Computed values

| formula | space group | theory | net spin moment [μ_B/atom] |
|---|---|---|---|
| BaTi2Sb2 | I4/mmm, No. 139 | DFT (PBE) | 0.0 |
| Li2ZnSiSe4 | Pc | r²SCAN+rVV10 | 0.0 |